DFT results

Compound  Symmetry  System  Functional  Remark  Result
Rh4NiZn  -  (100) film, about 13 Å thick (on the ordered crystal's own axes), with Co for the outermost Ni  DFT (r2SCAN)  -  total magnetic moment per atom 0.56 μB per atom
hafnium titanium phosphide Hf3TiP4  No. 156  -  OFR2  doubtful: it includes the strain energy of another functional's geometry  E_f -1.34 eV atom⁻¹